Simulation summary

## Ni3B in Cmcm
SevenNet-l3i5 (machine-learned potential) results
bulk modulus B0: 222 GPa

## trigonal potassium hexafluorotechnetate(IV) (K2TcF6) in P-3, No. 147, Na at the K position (NaK), 1 of 6 replaced
DFT-r2SCAN results
lattice parameter along the a axis: 5.714 Å
c: 4.539 Å
average bond length at the dopant site (12 nearest neighbors): 2.876 Å
volume change per atom: -1.767 %

## trigonal Sc3Ru2In3 in P31m, No. 157, neutral Sc vacancy (VSc), 24-atom simulation cell
DFT-r2SCAN results
average nearest-neighbor outward relaxation at the defect site: -0.064 Å
maximum change in position of a host atom: 0.299 Å

## InGaSe3 in P21/m, sheet, 2 layers
HSE06+D3(BJ) results
conduction band minimum below the vacuum level: 4.6 eV

## monoclinic Cu2ZnSnSe3Te in Cm, No. 8, As at the Te position (AsTe), 1 of 4 replaced
N12 results
density of states N(E) averaged over approximately EF ± 0.4 eV: 0.275 states/eV per atom

## TiTa2 in I4/mmm, (110) surface, 9.3 Å film
DFT-PBEsol results
density of states N(E) averaged over approximately EF ± 0.2 eV: 1.484 states/eV per atom

## LaRhAsF in P4/nmm, (100) surface, 12.0 Å film
AM05 results
E_vac − EF: 3.4 eV

## orthorhombic NbNiGe in Pnma, No. 62, (100)-oriented surface, 12.5 Å thick
DFT-HSE06 results
density of states N(E) averaged over approximately EF ± 0.2 eV: 0.554 states/eV per atom

## Li3CuCl4 in R3m, neutral Cl vacancy (site 3 of 4), 32-atom cell, from the pure elements
DFT-r2SCAN results
energy of formation: 5.0 eV

## InBiO2, (10-10) slab, around 9 Å in thickness, indices relative to the ordered structure's axes, outermost Bi exchanged for Au
DFT-HSE06 results
remark: doubtful
density of states N(E) averaged over approximately EF ± 0.2 eV: 0.149 states/eV per atom

## monoclinic PbGeI4 in C2/m, No. 12, freestanding sheet, 1 ML
HISS+SOC results
ionization energy: 6.8 eV

## monoclinic Zn3STeSe in Cc, No. 9
Stillinger-Weber (force field) results
polycrystalline transverse sound velocity: 2.596 km/s
Debye temperature from elastic constants: 300.9 K

## Pd3In2Sb, (110) slab, around 12 Å in thickness, indices relative to the ordered structure's axes, outermost In exchanged for Ga
DFT-PBEsol results
E_vac − EF: 4.5 eV

## AuSnSb in P213, (001) surface, 13.3 Å film
TM results
remark: doubtful
density of states N(E) averaged over approximately EF ± 0.2 eV: 0.319 states/eV per atom

## tetragonal La2Rh4ZnGe3 in P-4m2, No. 115, neutral Rh on the Ge site (RhGe) (4-fold site), supercell size: 30 atoms, reference: pure elements
DFT-HSE06 results
remark: doubtful: it includes the strain energy of another functional's geometry
energy of formation: 1.2 eV

## orthorhombic Zr4CoCu3 in Pmm2, No. 25, neutral Zr vacancy (VZr) (next to 7 Cu), 32-atom simulation cell
DFT-r2SCAN results
density of states N(E) averaged over approximately EF ± 0.4 eV: 0.904 states/eV per atom

## Pt2S2SeTe in P2/m, neutral Te vacancy, 24-atom cell, from the pure elements
r²SCAN+rVV10 results
energy of formation: 1.3 eV

## hexagonal Fr2RbSb in P63/mmc, No. 194, (0001)-oriented surface, 12.0 Å thick
DFT-r2SCAN results
ionization energy: 1.8 eV

## monoclinic rubidium chlorochromate (RbCrO3Cl) in P21/c, No. 14
GW (G0W0@r²SCAN) results
calculated maximum gap around the Fermi energy: 5.818 eV
calculated electronic gap between occupied and empty levels: 5.818 eV

## triclinic Y4Zr3O12 in P-1, No. 2, Ta at the Zr position (TaZr) (site 2 of 2), 1 of 6 replaced
DFT-PBEsol results
substitutional energy: 3.1 eV

## tetragonal MgVO2 in I41/amd, No. 141
LC-ωPBE results
calculated maximum gap around the Fermi energy: 8.576 eV
calculated electronic gap between occupied and empty levels: 8.576 eV
highest spin moment of any atom: 2.387 μB

## trigonal ordered Mg0.5Zn0.5S0.625Se0.375 in P3m1, No. 156, P at the Se position (PSe) (site 3 of 3), 1 of 9 replaced
DFT-r2SCAN results
lattice parameter along the a axis: 3.962 Å
c: 26.21 Å
average bond length at the dopant site (4 nearest neighbors): 2.496 Å
volume change per atom: -0.220 %

## triclinic Pd7Cu4In in P-1, No. 2
DFT-HSE06 results
density of states N(E) averaged over approximately EF ± 0.4 eV: 0.273 states/eV per atom

## monoclinic Fe2Pt2PdNi2 in C2/m, No. 12, (100)-oriented surface, 8.1 Å thick
PBEsol+SOC results
total magnetic moment per atom: 1.2 μB per atom

## tetragonal WPd3Cu2 in P4/mmm, No. 123
DFT-r2SCAN results
density of states N(E) averaged over approximately EF ± 0.2 eV: 0.538 states/eV per atom

## tetragonal dicobalt germanide (Co2Ge) in P4/nmm, No. 129, neutral Co on the Ge site (CoGe), 24-atom simulation cell
DFT-HSE06 results
density of states N(E) averaged over approximately EF ± 0.4 eV: 0.294 states/eV per atom
spin polarisation in the vicinity of the Fermi level: 5.02 %
total spin magnetic moment of the cell: 26.87 μB
highest spin moment of any atom: 2.181 μB

## orthorhombic TiNb2Ge6 in C222, No. 21, (001)-oriented surface, 20.3 Å thick
DFT-r2SCAN results
surface energy per unit area: 2.0 J m⁻²

## orthorhombic MnTeMoO6 in P21212, No. 18, freestanding sheet, 1 ML
HSE03 results
remark: not the ground state
highest spin moment of any atom: 4.389 μB

## monoclinic Ba2ZnNAs in P21/m, No. 11, neutral interstitial N (N_i), 30-atom simulation cell
r²SCAN+D4 results
calculated maximum gap around the Fermi energy: 0.625 eV
calculated electronic gap between occupied and empty levels: 0.625 eV

## orthorhombic La2ScIr4Ga3 in C222, No. 21
rMS-RPBEl results
density of states N(E) averaged over approximately EF ± 0.4 eV: 0.539 states/eV per atom

## BaCaAu2 in P4/mmm, (110) surface, 10.6 Å film
DFT-HSE06 results
calculated Eg: 0.0 eV

## Ti5NbC3N3 in P3m1, neutral Ti vacancy (site 4 of 5), 48-atom cell, from the pure elements
r²SCAN+D3(BJ) results
energy of formation: 5.7 eV